Computed values

amorphous oxide of Ga and Zn in the atomic ratio 5:1, O atom (bonded to 3 Ga at 1.79 to 2.22 Å), defect-free, melt-quenched sample 1 by HSE06 on r2SCAN geometries (remark: such values missed their lab check; a learned potential made the glass) → C_Q(¹⁷O) -5.67 MHz
amorphous-phase InGaZnO$_{4}$, O atom (bonded to 2 Ga and 1 Zn at 1.83 to 2.00 Å), defect-free, melt-quenched sample 3 by DFT-r2SCAN (remark: such values missed their lab check; a learned potential made the glass) → C_Q(¹⁷O) 6.21 MHz, asymmetry parameter η of the electric field gradient tensor 0.36
amorphous oxide of In and Zn in the atomic ratio 1:3, O atom (bonded to 2 In and 2 Zn; 2.77 Å from the defect) at an O vacancy holding two H (charge 0; as two H on metals; the missing O was bonded to 1 In and 3 Zn; nearest metals Zn at 1.9 Å, Zn at 2.1 Å, Zn at 2.2 Å, In at 2.3 Å and Zn at 3.0 Å) by LAK on r2SCAN geometries (remark: such values missed their lab check; a learned potential made the glass) → C_Q(¹⁷O) 1.67 MHz
amorphous In-Ga-Zn oxide (In:Ga:Zn = 5:1:3), O atom (neighbours Zn at 2.05 Å (which has 4 O), In at 2.15 Å (6 O), In at 2.21 Å (5 O), In at 2.27 Å (6 O); 2.4 Å from the defect) at an O vacancy (charge +2; the missing O was bonded to 4 In; nearest metals In at 2.2 Å, In at 2.4 Å, In at 2.4 Å, In at 2.4 Å and Zn at 3.6 Å) by LAK on r2SCAN geometries (remark: such values missed their lab check; a learned potential made the glass) → C_Q(¹⁷O) 2.40 MHz, asymmetry parameter η of the electric field gradient tensor 0.43
amorphous In-Ga-Zn-O (In:Ga:Zn = 4:2:3), O atom (bonded to 2 In and 1 Ga; 3.45 Å from the defect) at interstitial H (charge -1; as a hydroxyl; nearest metals Zn at 2.5 Å, In at 2.7 Å, In at 2.7 Å, In at 2.9 Å and Ga at 3.1 Å) by LAK on r2SCAN geometries (remark: such values missed their lab check; a learned potential made the glass; it may ionize in a larger cell; metals trap two of the electrons, and in HSE06 such forms are almost never as stable as charge +1) → C_Q(¹⁷O) 4.58 MHz
amorphous oxide of In and Zn in the atomic ratio 2:1, O atom (bonded to 3 In and 1 Zn; 3.89 Å from the defect) at interstitial H (charge -1; as H on metal; nearest metals Zn at 1.7 Å, In at 2.0 Å, Zn at 2.7 Å, In at 2.8 Å and In at 3.2 Å) by HSE06 on r2SCAN geometries (remark: such values missed their lab check; a learned potential made the glass; usually not the lowest form at this charge) → C_Q(¹⁷O) 3.39 MHz
amorphous oxide of In and Ga in the atomic ratio 1:1, O atom (bonded to 1 In and 2 Ga; 3.16 Å from the defect) at an O vacancy (charge 0; the missing O was bonded to 2 In and 1 Ga; nearest metals In at 1.8 Å, In at 2.3 Å, Ga at 3.0 Å, Ga at 3.1 Å and Ga at 3.3 Å) by LAK on r2SCAN geometries (remark: such values missed their lab check; a learned potential made the glass) → C_Q(¹⁷O) 5.73 MHz
amorphous-phase In$_{2}$O$_{3}$, O atom (bonded to 3 In; 3.85 Å from the defect) at interstitial H (charge +1; as a hydroxyl; nearest metals In at 2.5 Å, In at 2.6 Å, In at 2.7 Å, In at 2.8 Å and In at 3.0 Å) by HSE06 on r2SCAN geometries (remark: such values missed their lab check; a learned potential made the glass; the sign means little, as η is near 1) → C_Q(¹⁷O) 4.43 MHz
amorphous oxide of In and Ga in the atomic ratio 1:5, O atom (neighbours Ga at 1.84 Å (which has 4 O), Ga at 1.93 Å (6 O), Ga at 1.93 Å (5 O); 3.26 Å from the defect) at an O vacancy (charge 0; the missing O was bonded to 1 In and 3 Ga; nearest metals Ga at 1.3 Å, In at 2.2 Å, Ga at 2.4 Å, Ga at 3.0 Å and In at 3.5 Å) by LAK on r2SCAN geometries (remark: such values missed their lab check; a learned potential made the glass; the sign means little, as η is near 1) → C_Q(¹⁷O) -4.25 MHz, asymmetry parameter η of the electric field gradient tensor 0.92
amorphous In-Ga-Zn-O (In:Ga:Zn = 1:1:4), O atom (bonded to 1 In and 3 Zn; 2.86 Å from the defect) at an O vacancy holding one H (charge +1; as H on metal; the missing O was bonded to 4 Zn; nearest metals Zn at 2.1 Å, Zn at 2.3 Å, Zn at 2.4 Å, Zn at 2.6 Å and Zn at 3.3 Å) by HSE06 on r2SCAN geometries (remark: such values missed their lab check; a learned potential made the glass; includes a lasting rearrangement of the glass) → C_Q(¹⁷O) 2.42 MHz
amorphous In-Ga-Zn oxide (In:Ga:Zn = 1:1:2), O atom (bonded to 1 Ga and 2 Zn; 3.94 Å from the defect) at an O vacancy holding one H (charge +1; as H on metal; the missing O was bonded to 2 In and 2 Zn; nearest metals Zn at 1.8 Å, In at 2.1 Å, In at 2.3 Å, Zn at 2.5 Å and In at 3.1 Å) by LAK on r2SCAN geometries (remark: such values missed their lab check; a learned potential made the glass; the sign means little, as η is near 1) → C_Q(¹⁷O) -4.08 MHz
amorphous In-Ga-Zn-O (In:Ga:Zn = 1:3:6), O atom (neighbours Zn at 1.90 Å (which has 4 O), Zn at 1.97 Å (4 O), Zn at 2.00 Å (4 O), Zn at 2.09 Å (5 O); 3.06 Å from the defect) at an O vacancy holding one H (charge -1; as H on metal; the missing O was bonded to 2 Ga and 2 Zn; nearest metals Ga at 1.3 Å, Zn at 1.8 Å, Zn at 2.0 Å, Zn at 3.1 Å and Ga at 3.6 Å) by DFT-r2SCAN (remark: such values missed their lab check; a learned potential made the glass; metals trap two of the electrons, and in HSE06 such forms are almost never as stable as charge +1; includes a lasting rearrangement of the glass) → C_Q(¹⁷O) 2.07 MHz, asymmetry parameter η of the electric field gradient tensor 0.15
amorphous In-Ga-Zn oxide (In:Ga:Zn = 2:2:1), O atom (bonded to 2 In and 1 Ga at 1.81 to 2.20 Å), defect-free, quenched sample 8 by r2SCAN with semicore states (remark: such values missed their lab check; a learned potential made the glass) → C_Q(¹⁷O) 6.41 MHz
amorphous In-Ga-Zn oxide (In:Ga:Zn = 4:1:1), O atom (bonded to 4 In; 3.42 Å from the defect) at an O vacancy (charge +2; the missing O was bonded to 3 In and 1 Zn; nearest metals In at 2.4 Å, In at 2.6 Å, Zn at 2.6 Å, In at 2.7 Å and In at 3.3 Å) by HSE06 on r2SCAN geometries (remark: such values missed their lab check; a learned potential made the glass) → C_Q(¹⁷O) 1.79 MHz
amorphous In-Ga-Zn-O (In:Ga:Zn = 3:1:2), O atom (bonded to 2 In and 1 Ga; 3.79 Å from the defect) at interstitial H (charge +1; as a hydroxyl; nearest metals Ga at 2.7 Å, In at 2.8 Å, In at 2.8 Å, In at 2.8 Å and Zn at 2.9 Å) by DFT-r2SCAN (remark: such values missed their lab check; a learned potential made the glass; includes a lasting rearrangement of the glass) → C_Q(¹⁷O) 4.26 MHz, asymmetry parameter η of the electric field gradient tensor 0.37
amorphous In-Ga-Zn-O (In:Ga:Zn = 2:1:1), O atom (bonded to 1 In and 3 Zn; 3.74 Å from the defect) at an O vacancy (charge 0; the missing O was bonded to 2 In and 1 Ga; nearest metals Ga at 1.6 Å, In at 1.7 Å, In at 2.2 Å, Zn at 3.8 Å and In at 3.9 Å) by HSE06 on r2SCAN geometries (remark: such values missed their lab check; a learned potential made the glass) → C_Q(¹⁷O) 4.45 MHz
amorphous-phase Ga$_{2}$O$_{3}$, O atom (bonded to 3 Ga; 3.28 Å from the defect) at interstitial H (charge -1; as a hydroxyl; nearest metals Ga at 2.4 Å, Ga at 2.6 Å, Ga at 2.7 Å, Ga at 2.8 Å and Ga at 2.9 Å) by HSE06 on r2SCAN geometries (remark: such values missed their lab check; a learned potential made the glass; metals trap two of the electrons, and in HSE06 such forms are almost never as stable as charge +1; includes a lasting rearrangement of the glass) → C_Q(¹⁷O) 4.67 MHz
amorphous oxide of Ga and Zn in the atomic ratio 1:2, O atom (bonded to 2 Ga and 1 Zn; 3.85 Å from the defect) at an O vacancy (charge 0; the missing O was bonded to 1 Ga and 2 Zn; nearest metals Zn at 1.4 Å, Ga at 1.5 Å, Zn at 2.2 Å, Ga at 3.2 Å and Ga at 3.5 Å) by LAK on r2SCAN geometries (remark: such values missed their lab check; a learned potential made the glass) → C_Q(¹⁷O) 5.22 MHz
amorphous oxide of Ga and Zn in the atomic ratio 1:5, O atom (neighbours Ga at 1.87 Å (which has 4 O), Zn at 1.91 Å (3 O), Zn at 2.07 Å (4 O), Zn at 2.10 Å (4 O); 2.84 Å from the defect) at an O vacancy (charge +2; the missing O was bonded to 4 Zn; nearest metals Zn at 1.9 Å, Zn at 2.4 Å, Zn at 2.7 Å, Zn at 2.8 Å and Ga at 3.1 Å) by HSE06 on r2SCAN geometries (remark: such values missed their lab check; a learned potential made the glass; includes a lasting rearrangement of the glass) → C_Q(¹⁷O) 2.69 MHz, asymmetry parameter η of the electric field gradient tensor 0.23
amorphous In-Ga-Zn-O (In:Ga:Zn = 1:4:1), O atom (bonded to 3 Ga; 2.25 Å from the defect) at interstitial H (charge +1; as a hydroxyl; nearest metals Ga at 2.3 Å, Zn at 2.5 Å, Ga at 2.5 Å, Ga at 2.5 Å and Zn at 2.8 Å) by DFT-r2SCAN (remark: such values missed their lab check; a learned potential made the glass) → C_Q(¹⁷O) 3.91 MHz, asymmetry parameter η of the electric field gradient tensor 0.81
amorphous In-Ga-Zn-O (In:Ga:Zn = 1:3:2), O atom (bonded to 2 Ga and 1 Zn; 3.80 Å from the defect) at interstitial H (charge -1; as a hydroxyl; nearest metals Ga at 2.3 Å, Zn at 2.6 Å, Ga at 2.7 Å, Zn at 2.9 Å and Zn at 3.3 Å) by HSE06 on r2SCAN geometries (remark: such values missed their lab check; a learned potential made the glass; metals trap two of the electrons, and in HSE06 such forms are almost never as stable as charge +1) → C_Q(¹⁷O) 4.74 MHz
amorphous In-Ga-Zn-O (In:Ga:Zn = 2:1:2), O atom (bonded to 2 In and 1 Ga at 1.86 to 2.08 Å), defect-free, melt-quenched sample 2 by LAK on r2SCAN geometries (remark: such values missed their lab check; a learned potential made the glass) → C_Q(¹⁷O) 5.58 MHz
amorphous oxide of Ga and Zn in the atomic ratio 2:1, O atom (bonded to 3 Ga; 3.67 Å from the defect) at an O vacancy (charge +2; the missing O was bonded to 3 Ga; nearest metals Ga at 2.2 Å, Ga at 2.2 Å, Ga at 2.8 Å, Ga at 3.3 Å and Zn at 3.4 Å) by HSE06 on r2SCAN geometries (remark: such values missed their lab check; a learned potential made the glass; includes a lasting rearrangement of the glass) → C_Q(¹⁷O) 4.88 MHz
amorphous oxide of In and Ga in the atomic ratio 2:1, O atom (bonded to 3 In and 1 Ga at 1.86 to 2.55 Å), defect-free, melt-quenched sample 1 by LAK on r2SCAN geometries (remark: such values missed their lab check; a learned potential made the glass) → C_Q(¹⁷O) -3.10 MHz
amorphous In-Ga-Zn-O (In:Ga:Zn = 5:1:6), O atom (bonded to 2 In and 2 Zn; 3.32 Å from the defect) at interstitial H (charge -1; as a hydroxyl; nearest metals In at 2.5 Å, In at 2.6 Å, Zn at 2.6 Å, Zn at 2.7 Å and In at 2.9 Å) by LAK on r2SCAN geometries (remark: such values missed their lab check; a learned potential made the glass; it may ionize in a larger cell; metals trap two of the electrons, and in HSE06 such forms are almost never as stable as charge +1; includes a lasting rearrangement of the glass; the sign means little, as η is near 1) → C_Q(¹⁷O) 2.50 MHz
amorphous oxide of In and Ga in the atomic ratio 3:1, O atom (bonded to 1 In and 2 Ga at 1.86 to 2.11 Å), defect-free, melt-quenched sample 4 by r2SCAN with semicore states (remark: such values missed their lab check; a learned potential made the glass) → C_Q(¹⁷O) 3.07 MHz